DFT results

compound; case; method; remark; result
monoclinic (P21/c) Hf0.5Zr0.5O2 with Ba on 3.12% of the cation sites and compensating vacancies on 1.56% of the O sites; clamped to the polar phase's (001) plane at +3% biaxial strain, in its own lowest orientation, one quasi-random Zr16Hf15BaO63 cell; GGA-PBEsol; not checked against measurements; "shortest edge length of the pseudo-cubic unit cell 5.105 Å; intermediate pseudocubic lattice constant 5.188 Å; largest of the three pseudocubic cell lengths 5.420 Å"
amorphous Si3N4 slab terminated by F (4.3 per nm²) and NH (4.3 per nm²); reaction Ru(tmm)(CO)3 → Ru(tmm)(CO)2* + CO (Ru(tmm)(CO)3 = tricarbonyl(trimethylenemethane)ruthenium), 1.16 nm² supercell, gas pressure 10 Pa; transition-state theory on rev-vdW-DF2//r²SCAN+rVV10; "not checked against measurements; its edge-sharing tetrahedra may be unusually reactive; one patch of a glass that a learned potential made; the slab has a lower form; with estimated vibrations"; "Arrhenius activation energy for desorption of the gaseous product at 250 °C 0.13 eV; common logarithm of k_des in s⁻¹ for the volatile product at 250 °C 12.0"